Relaxed structures from a DFT study of the reaction O-Sn(iPr)(NMe2)2* + H2O → O-Sn(iPr)(NMe2)(OH)* + HNMe2 (co-reactant's ligand exchange; following O-H* + Sn(iPr)(NMe2)3 → O-Sn(iPr)(NMe2)2* + HNMe2; the grafted Sn is bonded to one O of the surface) on hydroxylated bixbyite In2O3(111), with 3.4 bridging OH per nm²

They can include metastable forms and reference structures, such as a clean host or a free molecule. Learned potentials proposed many of the starting structures, and made any amorphous part.

A slab (C5H25In48NO79Sn), relaxed in r2SCAN+rVV10 with the first 49 atoms held:
159
Lattice="14.3236 0 0 -7.1618 12.4046 0 0 0 27.5" pbc="T T F"
H 4.276 0.312 6.001
H 11.913 3.546 6
H 5.291 8.563 6
H 0.086 6.326 6.257
H -1.729 9.163 6.256
H 1.632 9.319 6.257
O 4.125 0.157 6.938
O 12.12 3.493 6.937
O 5.232 8.755 6.94
O -0.043 6.332 7.211
O 1.694 9.202 7.21
O -1.659 9.272 7.21
O 3.449 5.996 7.622
O -3.696 6.416 7.621
O 0.241 12.394 7.621
O 8.838 3.029 7.812
O 5.363 3.233 7.812
O 7.277 6.14 7.812
O 10.528 0.13 7.859
O 2.008 3.218 7.858
O 8.942 9.052 7.859
In -1.904 5.331 8.169
In 3.492 8.091 8.17
In -1.595 11.385 8.169
In 3.666 1.933 8.328
In 7.031 1.986 8.265
In 10.812 2.209 8.328
In 9.084 5.096 8.264
In 5.364 5.319 8.264
In 7 8.26 8.328
In -0.003 8.269 8.389
In 1.7 5.216 8.525
In -3.497 8.32 8.525
In 1.79 11.269 8.525
In 0.347 2.245 8.673
In -5.394 10.978 8.673
In 5.04 11.583 8.672
O 1.87 0.644 8.817
O 12.826 1.298 8.816
O 6.782 10.46 8.818
O -0.257 4.351 9.133
O 3.517 10.007 9.134
O -3.268 10.448 9.133
O 5.279 0.783 9.196
O 11.002 4.181 9.196
O 5.198 7.437 9.195
O -1.653 7.294 9.305
O 1.667 7.327 9.305
O -0.021 10.185 9.306
O 5.458 4.946 10.322
O 8.722 5.169 10.339
O 7.337 2.204 10.35
O 3.474 2.349 10.51
O 7.454 8.201 10.52
O 10.535 1.826 10.574
O 1.945 4.892 10.681
O -3.904 8.263 10.683
O 1.951 11.662 10.724
O 0.3 2.029 10.836
O -5.559 11.14 10.83
O 5.262 11.645 10.84
In 2.059 0.872 11.145
In 12.551 1.347 11.146
In 5.413 1.288 11.198
In 10.488 4.013 11.217
In 5.571 7.069 11.207
In 6.891 10.174 11.163
In 0.011 4.151 11.296
In -3.587 10.325 11.297
In 3.578 10.336 11.315
In 7.162 4.102 11.37
In 3.816 4.226 11.444
In 1.786 6.938 11.448
In -2.063 7.38 11.449
In 8.905 6.964 11.454
In 0.262 10.504 11.462
In 8.761 1.18 11.604
O -0.284 6.261 11.768
O 1.867 9.042 11.778
O -1.593 9.537 11.766
O -1.912 3.395 11.914
O -3.264 12.383 11.928
O 5.194 9.036 11.954
O 10.843 5.902 12.123
O 3.76 6.436 12.12
O 6.864 0.06 12.178
O 5.561 3.055 12.346
O 8.879 3.258 12.432
O 6.997 6.007 12.369
O 12.711 0.941 13.275
O 1.644 0.992 13.281
O 7.232 10.46 13.269
O 3.302 4.094 13.45
O 9.033 7.464 13.448
O -3.906 10.17 13.433
O 0.29 3.973 13.473
O 3.596 10.681 13.474
O 9.06 0.763 13.726
O 1.492 7.003 13.8
O -1.874 7.619 13.769
In 2.108 9.109 13.941
In -1.808 9.671 13.933
O 0.354 10.234 13.908
In -0.337 6.061 13.95
In -1.629 3.102 14.059
In 5.38 9.423 14.134
In -3.739 12.341 14.076
In -7.126 12.373 14.2
In 3.491 6.084 14.318
In 10.654 6.333 14.316
In 7.135 0.053 14.371
In 10.98 0.207 14.399
In 5.159 3.217 14.414
In 7.279 6.282 14.441
In 8.75 9.278 14.433
In 1.887 2.94 14.466
In 8.898 2.965 14.552
O 6.931 2.18 14.827
O -1.973 5.089 14.789
O 3.777 8.165 14.773
O -1.919 11.571 14.771
O 10.97 2.357 14.908
O 8.955 5.068 14.898
O 5.441 5.271 14.885
O 3.649 1.839 15.039
O 6.927 8.278 15.028
O 5.696 11.29 15.335
O 0.055 1.938 15.385
O -5.44 11.403 15.369
O 2.173 4.801 15.694
O -4.076 8.147 15.677
H 5.194 11.417 16.159
H -0.085 1.946 16.338
H -5.412 11.525 16.324
O 3.396 11.988 16.371
H 10.208 2.566 16.481
H 2.367 4.768 16.635
H -4.257 7.979 16.606
H 0.978 10.221 16.674
H -0.794 10.373 16.713
N 0.245 12.204 16.722
O 9.29 2.456 16.841
H 5.349 0.23 16.925
C 0.144 10.783 17.097
H 6.422 1.615 17.151
Sn 9.252 0.532 17.412
C 6.301 0.551 17.356
H 0.147 10.65 18.189
H 6.279 0.374 18.44
H 4.278 11.94 19.447
H 11.503 1.298 19.529
C 9.48 0.502 19.567
H 9.248 2.653 19.77
C 10.969 0.415 19.89
H 1.813 12 19.912
H 7.748 1.763 20.004
C 8.825 1.734 20.179
H 11.116 0.369 20.975
H 8.988 1.744 21.262

A slab (C5H25In48NO79Sn), relaxed in r2SCAN+rVV10 with the first 49 atoms held:
159
Lattice="14.3236 0 0 -7.1618 12.4046 0 0 0 27.5" pbc="T T F"
H 4.276 0.312 6.001
H 11.913 3.546 6
H 5.291 8.563 6
H 0.086 6.326 6.257
H -1.729 9.163 6.256
H 1.632 9.319 6.257
O 4.125 0.157 6.938
O 12.12 3.493 6.937
O 5.232 8.755 6.94
O -0.043 6.332 7.211
O 1.694 9.202 7.21
O -1.659 9.272 7.21
O 3.449 5.996 7.622
O -3.696 6.416 7.621
O 0.241 12.394 7.621
O 8.838 3.029 7.812
O 5.363 3.233 7.812
O 7.277 6.14 7.812
O 10.528 0.13 7.859
O 2.008 3.218 7.858
O 8.942 9.052 7.859
In -1.904 5.331 8.169
In 3.492 8.091 8.17
In -1.595 11.385 8.169
In 3.666 1.933 8.328
In 7.031 1.986 8.265
In 10.812 2.209 8.328
In 9.084 5.096 8.264
In 5.364 5.319 8.264
In 7 8.26 8.328
In -0.003 8.269 8.389
In 1.7 5.216 8.525
In -3.497 8.32 8.525
In 1.79 11.269 8.525
In 0.347 2.245 8.673
In -5.394 10.978 8.673
In 5.04 11.583 8.672
O 1.87 0.644 8.817
O 12.826 1.298 8.816
O 6.782 10.46 8.818
O -0.257 4.351 9.133
O 3.517 10.007 9.134
O -3.268 10.448 9.133
O 5.279 0.783 9.196
O 11.002 4.181 9.196
O 5.198 7.437 9.195
O -1.653 7.294 9.305
O 1.667 7.327 9.305
O -0.021 10.185 9.306
O 5.458 4.944 10.324
O 8.722 5.169 10.34
O 7.337 2.207 10.351
O 3.478 2.35 10.512
O 7.451 8.202 10.52
O 10.533 1.827 10.577
O 1.946 4.891 10.681
O -3.906 8.263 10.68
O 1.949 11.663 10.726
O 0.302 2.03 10.835
O -5.561 11.141 10.831
O 5.261 11.645 10.839
In 2.059 0.872 11.146
In 12.552 1.349 11.145
In 5.414 1.288 11.198
In 10.49 4.014 11.216
In 5.57 7.07 11.208
In 6.889 10.175 11.164
In 0.01 4.15 11.297
In -3.59 10.326 11.295
In 3.578 10.339 11.315
In 7.162 4.103 11.373
In 3.818 4.225 11.447
In 1.787 6.935 11.446
In -2.063 7.38 11.446
In 8.904 6.965 11.453
In 0.261 10.502 11.464
In 8.758 1.179 11.608
O -0.284 6.261 11.765
O 1.874 9.038 11.77
O -1.599 9.536 11.759
O -1.911 3.396 11.913
O -3.264 12.384 11.929
O 5.191 9.038 11.957
O 10.842 5.904 12.122
O 3.761 6.433 12.123
O 6.862 0.063 12.181
O 5.57 3.05 12.358
O 8.881 3.26 12.436
O 6.997 6.009 12.368
O 12.723 0.936 13.265
O 1.647 0.992 13.282
O 7.229 10.46 13.271
O 9.033 7.473 13.444
O -3.909 10.175 13.432
O 0.29 3.972 13.472
O 3.302 4.091 13.451
O 3.591 10.686 13.481
O 9.048 0.766 13.735
O 1.493 7.001 13.797
O -1.872 7.62 13.765
In -0.336 6.059 13.947
In 2.107 9.103 13.929
In -1.816 9.67 13.924
O 0.351 10.226 13.868
In -1.63 3.1 14.064
In 5.377 9.425 14.137
In -3.736 12.343 14.078
In -7.124 12.374 14.2
In 3.491 6.084 14.32
In 10.658 6.345 14.314
In 7.141 0.032 14.375
In 10.987 0.219 14.393
In 5.149 3.215 14.419
In 7.279 6.285 14.439
In 8.747 9.282 14.433
In 1.883 2.938 14.468
In 8.995 2.986 14.548
O -1.974 5.092 14.783
O 3.773 8.167 14.776
O -1.914 11.565 14.767
O 6.911 2.17 14.887
O 10.976 2.339 14.893
O 8.962 5.084 14.89
O 5.442 5.269 14.885
O 3.641 1.838 15.047
O 6.925 8.279 15.029
O 5.694 11.294 15.336
O 0.051 1.939 15.385
O -5.439 11.404 15.371
O 2.175 4.802 15.694
O -4.071 8.159 15.673
H 5.212 11.444 16.168
H -0.104 1.949 16.335
H -5.415 11.529 16.325
H 7.706 2.324 16.373
O 3.427 12.11 16.393
H -0.327 9.999 16.546
H 2.357 4.776 16.637
H -4.242 7.992 16.604
H 1.442 10.211 16.587
O 8.627 2.435 16.748
N 0.331 12 16.729
C 0.494 10.564 16.998
H -1.747 11.94 17.074
H 6.122 1.138 17.212
C 6.288 0.083 17.433
Sn 9.223 0.625 17.375
H 0.488 10.353 18.077
H -0.783 12.351 18.52
H 11.524 1.687 19.333
H 4.397 12.328 19.375
C 9.555 0.783 19.51
H 9.199 2.926 19.588
C 11.057 0.804 19.777
H 7.762 1.969 19.909
H 1.959 12.279 19.938
C 8.841 2.011 20.062
H 11.245 0.842 20.855
H 9.024 2.096 21.139

A slab (C5H25In48NO79Sn), relaxed in r2SCAN+rVV10 with the first 49 atoms held:
159
Lattice="14.3236 0 0 -7.1618 12.4046 0 0 0 27.5" pbc="T T F"
H 4.276 0.312 6.001
H 11.913 3.546 6
H 5.291 8.563 6
H 0.086 6.326 6.257
H -1.729 9.163 6.256
H 1.632 9.319 6.257
O 4.125 0.157 6.938
O 12.12 3.493 6.937
O 5.232 8.755 6.94
O -0.043 6.332 7.211
O 1.694 9.202 7.21
O -1.659 9.272 7.21
O 3.449 5.996 7.622
O -3.696 6.416 7.621
O 0.241 12.394 7.621
O 8.838 3.029 7.812
O 5.363 3.233 7.812
O 7.277 6.14 7.812
O 10.528 0.13 7.859
O 2.008 3.218 7.858
O 8.942 9.052 7.859
In -1.904 5.331 8.169
In 3.492 8.091 8.17
In -1.595 11.385 8.169
In 3.666 1.933 8.328
In 7.031 1.986 8.265
In 10.812 2.209 8.328
In 9.084 5.096 8.264
In 5.364 5.319 8.264
In 7 8.26 8.328
In -0.003 8.269 8.389
In 1.7 5.216 8.525
In -3.497 8.32 8.525
In 1.79 11.269 8.525
In 0.347 2.245 8.673
In -5.394 10.978 8.673
In 5.04 11.583 8.672
O 1.87 0.644 8.817
O 12.826 1.298 8.816
O 6.782 10.46 8.818
O -0.257 4.351 9.133
O 3.517 10.007 9.134
O -3.268 10.448 9.133
O 5.279 0.783 9.196
O 11.002 4.181 9.196
O 5.198 7.437 9.195
O -1.653 7.294 9.305
O 1.667 7.327 9.305
O -0.021 10.185 9.306
O 5.458 4.945 10.323
O 8.722 5.169 10.34
O 7.337 2.207 10.351
O 3.477 2.349 10.512
O 7.452 8.202 10.52
O 10.533 1.827 10.576
O 1.946 4.891 10.681
O -3.905 8.264 10.681
O 1.95 11.662 10.725
O 0.302 2.03 10.835
O -5.561 11.141 10.831
O 5.261 11.644 10.839
In 2.059 0.872 11.147
In 12.552 1.348 11.145
In 5.413 1.288 11.198
In 10.49 4.014 11.216
In 5.57 7.07 11.208
In 6.889 10.175 11.164
In 0.01 4.15 11.297
In -3.59 10.326 11.296
In 3.578 10.338 11.315
In 7.162 4.104 11.373
In 3.817 4.225 11.446
In 1.787 6.936 11.446
In -2.063 7.38 11.446
In 8.905 6.965 11.453
In 0.261 10.503 11.464
In 8.757 1.18 11.607
O -0.284 6.26 11.766
O 1.872 9.038 11.771
O -1.598 9.536 11.76
O -1.912 3.395 11.914
O -3.264 12.384 11.93
O 5.192 9.037 11.957
O 10.842 5.904 12.122
O 3.761 6.433 12.123
O 6.862 0.063 12.18
O 5.569 3.05 12.357
O 8.881 3.261 12.436
O 6.998 6.009 12.369
O 12.722 0.937 13.266
O 1.645 0.991 13.282
O 7.23 10.46 13.271
O 9.034 7.473 13.444
O -3.907 10.175 13.433
O 0.288 3.971 13.473
O 3.3 4.091 13.45
O 3.592 10.685 13.478
O 9.047 0.767 13.732
O 1.492 7.001 13.798
O -1.872 7.62 13.766
In -0.336 6.059 13.948
In 2.107 9.104 13.931
In -1.813 9.67 13.925
O 0.353 10.228 13.875
In -1.631 3.099 14.066
In 5.378 9.425 14.136
In -3.737 12.342 14.078
In -7.125 12.373 14.201
In 3.491 6.083 14.319
In 10.658 6.345 14.315
In 7.142 0.034 14.376
In 10.984 0.217 14.39
In 5.148 3.214 14.418
In 7.28 6.284 14.439
In 8.748 9.282 14.434
In 1.882 2.938 14.468
In 8.995 2.986 14.549
O -1.975 5.092 14.784
O 3.774 8.166 14.774
O -1.912 11.566 14.766
O 6.91 2.17 14.88
O 10.976 2.336 14.898
O 8.963 5.085 14.896
O 5.442 5.268 14.885
O 3.64 1.837 15.046
O 6.925 8.278 15.029
O 5.693 11.292 15.337
O 0.051 1.938 15.385
O -5.439 11.403 15.371
O 2.175 4.802 15.693
O -4.072 8.158 15.673
H 5.203 11.439 16.165
H -0.101 1.95 16.336
H -5.415 11.526 16.326
H 7.702 2.325 16.369
O 3.407 12.091 16.378
H 2.36 4.775 16.636
H -4.246 7.99 16.604
H -0.357 10.025 16.554
H 1.414 10.213 16.617
O 8.622 2.439 16.744
N 0.324 12.016 16.755
C 0.466 10.576 17.02
H -1.764 12.004 17.025
H 6.142 1.175 17.247
C 6.272 0.109 17.435
Sn 9.231 0.631 17.375
H 0.444 10.36 18.098
H -0.842 12.337 18.517
H 11.747 1.611 18.891
H 10.581 2.938 18.939
C 9.72 1.005 19.449
C 10.877 2.003 19.423
H 8.105 2.427 19.745
H 10.057 0.053 19.867
C 8.522 1.538 20.223
H 7.725 0.799 20.317
H 11.187 2.242 20.446
H 8.829 1.824 21.235

A slab (C5H25In48NO79Sn), relaxed in r2SCAN+rVV10 with the first 49 atoms held:
159
Lattice="14.3236 0 0 -7.1618 12.4046 0 0 0 27.5" pbc="T T F"
H 4.276 0.312 6.001
H 11.913 3.546 6
H 5.291 8.563 6
H 0.086 6.326 6.257
H -1.729 9.163 6.256
H 1.632 9.319 6.257
O 4.125 0.157 6.938
O 12.12 3.493 6.937
O 5.232 8.755 6.94
O -0.043 6.332 7.211
O 1.694 9.202 7.21
O -1.659 9.272 7.21
O 3.449 5.996 7.622
O -3.696 6.416 7.621
O 0.241 12.394 7.621
O 8.838 3.029 7.812
O 5.363 3.233 7.812
O 7.277 6.14 7.812
O 10.528 0.13 7.859
O 2.008 3.218 7.858
O 8.942 9.052 7.859
In -1.904 5.331 8.169
In 3.492 8.091 8.17
In -1.595 11.385 8.169
In 3.666 1.933 8.328
In 7.031 1.986 8.265
In 10.812 2.209 8.328
In 9.084 5.096 8.264
In 5.364 5.319 8.264
In 7 8.26 8.328
In -0.003 8.269 8.389
In 1.7 5.216 8.525
In -3.497 8.32 8.525
In 1.79 11.269 8.525
In 0.347 2.245 8.673
In -5.394 10.978 8.673
In 5.04 11.583 8.672
O 1.87 0.644 8.817
O 12.826 1.298 8.816
O 6.782 10.46 8.818
O -0.257 4.351 9.133
O 3.517 10.007 9.134
O -3.268 10.448 9.133
O 5.279 0.783 9.196
O 11.002 4.181 9.196
O 5.198 7.437 9.195
O -1.653 7.294 9.305
O 1.667 7.327 9.305
O -0.021 10.185 9.306
O 7.336 2.205 10.349
O 5.458 4.947 10.322
O 8.722 5.17 10.339
O 3.473 2.349 10.51
O 7.454 8.201 10.519
O 10.535 1.826 10.574
O 1.945 4.893 10.68
O -3.904 8.263 10.683
O 1.951 11.662 10.724
O 0.3 2.029 10.836
O -5.559 11.14 10.83
O 5.263 11.645 10.84
In 2.058 0.871 11.146
In 12.551 1.347 11.145
In 5.412 1.288 11.198
In 10.488 4.013 11.217
In 5.571 7.069 11.207
In 6.891 10.174 11.164
In 0.01 4.151 11.296
In -3.587 10.325 11.297
In 3.579 10.335 11.314
In 7.161 4.103 11.37
In 3.816 4.226 11.443
In 1.786 6.939 11.448
In -2.062 7.381 11.45
In 8.905 6.964 11.454
In 0.262 10.504 11.462
In 8.759 1.18 11.601
O -0.284 6.261 11.768
O 1.868 9.043 11.779
O -1.593 9.537 11.767
O -1.912 3.394 11.914
O -3.265 12.384 11.929
O 5.195 9.036 11.955
O 10.845 5.901 12.123
O 3.759 6.436 12.12
O 6.862 0.059 12.176
O 5.56 3.055 12.345
O 8.879 3.259 12.431
O 6.997 6.007 12.369
O 12.711 0.94 13.276
O 1.642 0.991 13.282
O 7.236 10.459 13.268
O 3.301 4.094 13.449
O 9.034 7.463 13.447
O -3.904 10.169 13.433
O 0.289 3.973 13.472
O 3.598 10.683 13.472
O 9.057 0.763 13.721
O 1.493 7.005 13.8
O -1.873 7.619 13.77
In 2.11 9.111 13.941
In -1.808 9.671 13.933
O 0.355 10.235 13.909
In -0.335 6.062 13.951
In -1.629 3.103 14.059
In 5.382 9.423 14.137
In -3.739 12.341 14.077
In -7.127 12.37 14.203
In 3.49 6.085 14.318
In 10.655 6.333 14.317
In 7.134 0.053 14.369
In 10.977 0.213 14.386
In 5.158 3.218 14.413
In 7.279 6.281 14.441
In 8.751 9.277 14.432
In 1.886 2.939 14.464
In 8.899 2.965 14.551
O 6.932 2.183 14.821
O -1.972 5.09 14.79
O 3.777 8.165 14.773
O -1.919 11.571 14.772
O 10.966 2.36 14.903
O 8.955 5.067 14.9
O 5.44 5.271 14.884
O 3.649 1.84 15.038
O 6.929 8.275 15.027
O 5.714 11.273 15.343
O 0.052 1.939 15.385
O -5.436 11.403 15.369
O 2.17 4.801 15.692
O -4.074 8.145 15.676
H 5.177 11.419 16.143
H -0.087 1.949 16.337
H -5.412 11.523 16.324
O 3.41 11.984 16.354
H 10.202 2.573 16.507
H 2.359 4.771 16.634
H -4.258 7.975 16.605
H 0.95 10.213 16.692
H -0.82 10.395 16.728
N 0.248 12.21 16.719
H 5.359 0.26 16.937
O 9.282 2.443 16.852
H 6.449 1.637 17.123
C 0.124 10.794 17.109
Sn 9.264 0.515 17.407
C 6.318 0.58 17.351
H 0.123 10.674 18.202
H 6.307 0.426 18.439
H 3.966 11.295 19.399
C 9.522 0.349 19.552
H 11.363 1.502 19.624
H 2.376 10.564 19.573
H 9.91 2.486 19.797
C 2.994 11.407 19.885
H 8.516 0.405 19.978
C 10.356 1.524 20.05
H 3.152 11.323 20.966
H 10.465 1.472 21.138

A slab (C5H25In48NO79Sn), relaxed in r2SCAN+rVV10 with the first 49 atoms held:
159
Lattice="14.3236 0 0 -7.1618 12.4046 0 0 0 27.5" pbc="T T F"
H 4.276 0.312 6.001
H 11.913 3.546 6
H 5.291 8.563 6
H 0.086 6.326 6.257
H -1.729 9.163 6.256
H 1.632 9.319 6.257
O 4.125 0.157 6.938
O 12.12 3.493 6.937
O 5.232 8.755 6.94
O -0.043 6.332 7.211
O 1.694 9.202 7.21
O -1.659 9.272 7.21
O 3.449 5.996 7.622
O -3.696 6.416 7.621
O 0.241 12.394 7.621
O 8.838 3.029 7.812
O 5.363 3.233 7.812
O 7.277 6.14 7.812
O 10.528 0.13 7.859
O 2.008 3.218 7.858
O 8.942 9.052 7.859
In -1.904 5.331 8.169
In 3.492 8.091 8.17
In -1.595 11.385 8.169
In 3.666 1.933 8.328
In 7.031 1.986 8.265
In 10.812 2.209 8.328
In 9.084 5.096 8.264
In 5.364 5.319 8.264
In 7 8.26 8.328
In -0.003 8.269 8.389
In 1.7 5.216 8.525
In -3.497 8.32 8.525
In 1.79 11.269 8.525
In 0.347 2.245 8.673
In -5.394 10.978 8.673
In 5.04 11.583 8.672
O 1.87 0.644 8.817
O 12.826 1.298 8.816
O 6.782 10.46 8.818
O -0.257 4.351 9.133
O 3.517 10.007 9.134
O -3.268 10.448 9.133
O 5.279 0.783 9.196
O 11.002 4.181 9.196
O 5.198 7.437 9.195
O -1.653 7.294 9.305
O 1.667 7.327 9.305
O -0.021 10.185 9.306
O 7.338 2.225 10.349
O 5.462 4.947 10.322
O 8.721 5.161 10.345
O 3.459 2.349 10.508
O 7.453 8.198 10.513
O 10.536 1.831 10.566
O 1.936 4.889 10.679
O -3.9 8.276 10.683
O 1.967 11.659 10.728
O 0.292 2.027 10.839
O -5.549 11.137 10.829
O 5.265 11.643 10.845
In 12.548 1.343 11.147
In 2.05 0.866 11.161
In 5.388 1.311 11.182
In 10.48 4.015 11.225
In 5.568 7.067 11.208
In 6.898 10.168 11.166
In -0.003 4.146 11.298
In -3.576 10.334 11.308
In 3.586 10.324 11.318
In 7.167 4.104 11.396
In 3.81 4.232 11.439
In 1.782 6.93 11.449
In 8.908 6.969 11.445
In 0.273 10.48 11.437
In -2.06 7.389 11.451
In 8.767 1.196 11.579
O -0.289 6.256 11.763
O 1.87 9.035 11.782
O -1.584 9.54 11.783
O -1.928 3.38 11.931
O 5.196 9.033 11.963
O -3.261 12.395 11.952
O 6.858 0.05 12.078
O 10.844 5.911 12.106
O 3.756 6.429 12.12
O 5.542 3.065 12.335
O 6.999 6.013 12.368
O 8.892 3.246 12.483
O 12.664 0.937 13.291
O 1.615 0.964 13.286
O 7.257 10.439 13.256
O 3.274 4.085 13.442
O 9.043 7.481 13.431
O 0.27 3.963 13.471
O -3.876 10.179 13.453
O 3.593 10.66 13.491
O 9.044 0.76 13.713
O 1.481 7.001 13.795
O -1.861 7.621 13.773
In -0.343 6.05 13.945
In 2.105 9.095 13.949
O 0.369 10.265 13.907
In -1.796 9.669 13.965
In -1.644 3.081 14.076
In -3.742 12.329 14.108
In 7.078 0.07 14.192
In 5.394 9.402 14.16
In 7.173 12.339 14.219
In 3.479 6.069 14.324
In 10.643 6.343 14.296
In 10.944 0.181 14.361
In 5.117 3.201 14.405
In 7.273 6.273 14.439
In 8.757 9.278 14.443
In 1.858 2.921 14.459
O 6.869 2.112 14.724
In 8.875 2.941 14.655
O -2.006 5.08 14.731
O 3.776 8.144 14.764
O -1.874 11.586 14.803
O 8.949 5.076 14.886
O 5.435 5.244 14.877
O 3.615 1.831 15.031
O 6.941 8.252 15.026
O 10.977 2.363 15.066
O 0.022 1.917 15.366
O 5.811 11.169 15.387
O -5.421 11.388 15.375
O 2.141 4.789 15.675
O -4.065 8.144 15.662
H 5.169 11.488 16.072
H -0.1 1.922 16.323
H -5.418 11.493 16.332
O 3.697 12.31 16.398
H 2.256 4.788 16.63
H -4.186 8.024 16.608
H 7.995 0.594 16.945
N 8.873 2.517 16.939
H -0.714 3.871 16.854
H 6.853 1.93 17.169
H -2.163 4.76 17.242
Sn 10.81 1.669 17.277
C 7.851 1.571 17.42
H 9.479 4.498 17.364
H 7.747 4.211 17.53
C 8.737 3.773 17.699
C -1.409 4.1 17.667
H -0.294 1.476 18.112
C 12.325 2.859 18.306
H -0.838 4.663 18.416
H 7.944 1.426 18.5
H 8.852 3.591 18.775
C -0.943 1.916 18.879
H 2.868 12.39 18.988
O 10.329 0.893 19.087
H 11.683 3.162 19.141
H 12.918 1.09 19.42
H -0.287 2.457 19.57

A slab (C5H25In48NO79Sn), relaxed in r2SCAN+rVV10 with the first 49 atoms held:
159
Lattice="14.3236 0 0 -7.1618 12.4046 0 0 0 27.5" pbc="T T F"
H 4.276 0.312 6.001
H 11.913 3.546 6
H 5.291 8.563 6
H 0.086 6.326 6.257
H -1.729 9.163 6.256
H 1.632 9.319 6.257
O 4.125 0.157 6.938
O 12.12 3.493 6.937
O 5.232 8.755 6.94
O -0.043 6.332 7.211
O 1.694 9.202 7.21
O -1.659 9.272 7.21
O 3.449 5.996 7.622
O -3.696 6.416 7.621
O 0.241 12.394 7.621
O 8.838 3.029 7.812
O 5.363 3.233 7.812
O 7.277 6.14 7.812
O 10.528 0.13 7.859
O 2.008 3.218 7.858
O 8.942 9.052 7.859
In -1.904 5.331 8.169
In 3.492 8.091 8.17
In -1.595 11.385 8.169
In 3.666 1.933 8.328
In 7.031 1.986 8.265
In 10.812 2.209 8.328
In 9.084 5.096 8.264
In 5.364 5.319 8.264
In 7 8.26 8.328
In -0.003 8.269 8.389
In 1.7 5.216 8.525
In -3.497 8.32 8.525
In 1.79 11.269 8.525
In 0.347 2.245 8.673
In -5.394 10.978 8.673
In 5.04 11.583 8.672
O 1.87 0.644 8.817
O 12.826 1.298 8.816
O 6.782 10.46 8.818
O -0.257 4.351 9.133
O 3.517 10.007 9.134
O -3.268 10.448 9.133
O 5.279 0.783 9.196
O 11.002 4.181 9.196
O 5.198 7.437 9.195
O -1.653 7.294 9.305
O 1.667 7.327 9.305
O -0.021 10.185 9.306
O 7.32 2.25 10.334
O 5.458 4.948 10.328
O 8.719 5.2 10.334
O 10.546 1.848 10.526
O 3.475 2.341 10.517
O 7.448 8.216 10.518
O 1.938 4.879 10.688
O -3.901 8.283 10.687
O 1.962 11.647 10.692
O 0.291 2.021 10.845
O -5.557 11.138 10.846
O 5.256 11.642 10.845
In 2.058 0.871 11.165
In 5.418 1.281 11.203
In 12.536 1.345 11.154
In 10.489 4.042 11.219
In 5.559 7.067 11.202
In 6.886 10.182 11.163
In -0.004 4.135 11.311
In -3.576 10.333 11.315
In 3.569 10.33 11.309
In 7.17 4.13 11.393
In 3.819 4.216 11.45
In 0.268 10.49 11.449
In 8.759 1.209 11.474
In 1.781 6.918 11.452
In 8.904 6.989 11.451
In -2.055 7.393 11.452
O -0.296 6.245 11.777
O 1.878 9.021 11.776
O -1.595 9.528 11.787
O -1.937 3.383 11.945
O 5.189 9.034 11.945
O -3.262 12.386 11.946
O 6.871 0.035 12.125
O 10.845 5.936 12.124
O 3.759 6.422 12.131
O 5.577 3.049 12.353
O 8.89 3.338 12.445
O 6.992 6.042 12.372
O 12.661 0.924 13.284
O 1.653 0.975 13.305
O 7.187 10.473 13.3
O 9.025 7.517 13.44
O 9.136 0.844 13.456
O 0.26 3.937 13.492
O 3.315 4.063 13.455
O -3.873 10.205 13.489
O 3.595 10.639 13.493
O 1.485 6.961 13.807
O -1.858 7.621 13.812
In 2.106 9.056 13.948
O 0.389 10.211 13.855
In -0.358 6.019 13.957
In -1.763 9.687 13.967
In -1.689 3.038 14.1
In 5.363 9.403 14.107
In -3.666 12.341 14.11
In 7.167 12.393 14.196
In 7.337 0 14.315
In 3.498 6.04 14.326
In 10.647 6.363 14.307
In 10.847 0.158 14.403
In 5.205 3.157 14.422
In 7.275 6.306 14.436
In 1.886 2.921 14.464
In 8.753 9.306 14.457
In 8.943 2.963 14.578
O 6.981 2.077 14.813
O -2.022 5.042 14.775
O 3.787 8.127 14.776
O -1.783 11.605 14.788
O 8.955 5.109 14.873
O 5.468 5.226 14.887
O 6.912 8.305 15.049
O 3.659 1.83 15.053
O 10.947 2.211 15.064
O 0.033 1.922 15.402
O -5.5 11.405 15.4
O 5.478 11.435 15.376
O 2.178 4.771 15.701
O -4.109 8.143 15.692
O 1.943 12.16 15.817
H 5.536 11.31 16.329
H -0.097 1.924 16.356
H -5.434 11.52 16.354
H 2.379 4.728 16.64
H -4.233 8.004 16.635
N 8.87 2.899 16.978
H 10.881 3.526 17.111
H 7.313 4.301 17.13
H 6.79 2.612 17.17
H 9.683 4.821 17.169
Sn 9.337 0.889 17.401
C 7.558 3.303 17.509
C 9.906 3.806 17.508
H 11.985 0.756 17.582
H 3.907 10.769 17.606
H 7.144 0.085 18.326
C 11.243 0.438 18.323
C 4.133 11.327 18.519
H 7.559 3.334 18.605
H 9.925 3.799 18.606
O 7.979 0.333 18.732
H 5.121 11.017 18.88
H 3.403 11.012 19.269
H 11.515 2.263 19.493
C 11.465 1.183 19.634
H 12.406 0.863 20.095
H 10.667 0.971 20.349
